First-principles data

Compound, Space group, Case, Method, Result
bixbyite In2O3, "Ia-3, cubic", "pair made of nitrogen on the oxygen site and nitrogen on the oxygen site, charge +2, spin 1, about C2 symmetry, nucleus: In with 5 O at 2.11 to 2.20 Å and 1 N at 2.47 Å, 2.47 Å from the atom with the most spin, mean of 2 alike", HSE06, CQ(¹¹⁵In) 244 MHz; electric field gradient asymmetry parameter 0.28; ∫(ρ↑ − ρ↓) dV over the atom's Voronoi cell 0.028 electrons; local s-channel spin population (PAW-sphere projection) 0.005 electrons; spin-up minus spin-down p occupation in the atom's PAW sphere 0.013 electrons; d-projected spin magnetization within the atom's PAW sphere 0.008 electrons
InGaZnO4, P2/m, "Li on Zn's site next to Zn on Ga's site, Ga and Zn ordered in rows, charge +1, spin 3/2, about C1 symmetry, nucleus: In with 6 O at 2.15 to 2.24 Å, 4.45 Å from the atom with the most spin", HSE06, CQ(¹¹⁵In) 187 MHz; electric field gradient asymmetry parameter 0.51; ∫(ρ↑ − ρ↓) dV over the atom's Voronoi cell -0.001 electrons; local s-channel spin population (PAW-sphere projection) -0.002 electrons; d-projected spin magnetization within the atom's PAW sphere 0.001 electrons